Computed values

| formula | space group | case | method | remark | result |
|---|---|---|---|---|---|
| Hf2SnC MAX phase | P63/mmc | r2SCAN structure | r2SCAN meta-GGA | - | ρ₀λ product along a (constant mean free path approximation) 11.8 ×10⁻¹⁶ Ω m²; ρ₀λ product along c (constant mean free path approximation) 21.5 ×10⁻¹⁶ Ω m²; product of bulk resistivity and electron mean free path ρ0λ (constant λ, conductivity averaged over directions) 13.9 ×10⁻¹⁶ Ω m² |
| orthorhombic K₂Cu₅Te₅ | Cmcm, No. 63 | r2SCAN structure, axes a < b < c | r2SCAN meta-GGA | without dispersion, so weakly bound layers or chains may lie too far apart | ρ₀λ product along a (constant mean free path approximation) 18.7 ×10⁻¹⁶ Ω m²; product of bulk resistivity and electron mean free path for current along b, with constant mean free path 1880 ×10⁻¹⁶ Ω m²; ρ₀λ product along c (constant mean free path approximation) 171 ×10⁻¹⁶ Ω m²; product of bulk resistivity and electron mean free path ρ0λ (constant λ, conductivity averaged over directions) 50.2 ×10⁻¹⁶ Ω m² |
| orthorhombic NbPSe | Immm, No. 71 | r2SCAN structure, axes a < b < c | r²SCAN+SOC | - | ρ₀λ product along a (constant mean free path approximation) 21.0 ×10⁻¹⁶ Ω m²; product of bulk resistivity and electron mean free path for current along b, with constant mean free path 19.6 ×10⁻¹⁶ Ω m²; ρ₀λ product along c (constant mean free path approximation) 39.8 ×10⁻¹⁶ Ω m²; product of bulk resistivity and electron mean free path ρ0λ (constant λ, conductivity averaged over directions) 24.2 ×10⁻¹⁶ Ω m² |
| orthorhombic SrMgPt | Pnma, No. 62 | r2SCAN structure, axes b < a < c | r2SCAN meta-GGA | - | ρ₀λ product along a (constant mean free path approximation) 25.4 ×10⁻¹⁶ Ω m²; product of bulk resistivity and electron mean free path for current along b, with constant mean free path 19.1 ×10⁻¹⁶ Ω m²; ρ₀λ product along c (constant mean free path approximation) 25.8 ×10⁻¹⁶ Ω m²; product of bulk resistivity and electron mean free path ρ0λ (constant λ, conductivity averaged over directions) 23.0 ×10⁻¹⁶ Ω m² |